{"compound": "trigonal MgHgO2", "space_group": "P3m1", "method": "SevenNet-l3i5 (machine-learned potential)", "lowest optical phonon at the zone centre (negative if imaginary) [cm⁻¹]": 65.12}
{"compound": "tetragonal Pb4SSe3", "space_group": "P4/mmm", "system": "-3% uniaxial strain along [001]", "method": "r²SCAN", "lowest optical phonon at the zone centre (negative if imaginary) [cm⁻¹]": -42.00}
{"compound": "Sc2PdO3S", "space_group": "P-6m2", "method": "PET-OMat-S (machine-learned potential)", "remark": "doubtful: it relaxed to a cell whose proportions differ from the given one's by over 8%", "lowest optical phonon at the zone centre (negative if imaginary) [cm⁻¹]": -60.80}
{"compound": "Ir2Pd4Ge2Si", "space_group": "Pm", "method": "PET-OMat-S (machine-learned potential)", "lowest optical phonon at the zone centre (negative if imaginary) [cm⁻¹]": 53.59}
{"compound": "hexagonal SnO2", "space_group": "P6222", "system": "on the lattice of TiO2", "method": "r²SCAN", "lowest optical phonon at the zone centre (negative if imaginary) [cm⁻¹]": -163.3, "mean electronic relative permittivity": 2.872, "measured": "unstrained SnO2 (rutile, P42/mnm): electronic permittivity 4 (directional average)"}
{"compound": "orthorhombic Ag3Cl2Br", "space_group": "Immm", "method": "GFN1-xTB (tight binding)", "lowest optical phonon at the zone centre (negative if imaginary) [cm⁻¹]": 29.44}
{"compound": "tetragonal MgTiO3", "space_group": "I4/mcm", "method": "MACE-MPA-0 (machine-learned potential)", "lowest optical phonon at the zone centre (negative if imaginary) [cm⁻¹]": -265.6}
{"compound": "orthorhombic Si3Ge5", "space_group": "Pmm2", "system": "+1.5% biaxial strain in the (100) plane, other dimensions held", "method": "PBEsol", "lowest optical phonon at the zone centre (negative if imaginary) [cm⁻¹]": 79.15}
{"compound": "orthorhombic Ru2GeSi", "space_group": "Pmn21", "method": "MACE-MPA-0 (machine-learned potential)", "lowest optical phonon at the zone centre (negative if imaginary) [cm⁻¹]": 109.8}
{"compound": "cubic Co3Fe", "space_group": "Pm-3m", "method": "PBE", "lowest optical phonon at the zone centre (negative if imaginary) [cm⁻¹]": 190.0}
{"compound": "trigonal InGaSb2", "space_group": "P3m1", "system": "-1% biaxial strain in the (10-10) plane", "method": "LDA", "lowest optical phonon at the zone centre (negative if imaginary) [cm⁻¹]": 28.44}
{"compound": "hexagonal ZrSiC2", "space_group": "P63mc", "method": "PBEsol", "lowest optical phonon at the zone centre (negative if imaginary) [cm⁻¹]": 40.78}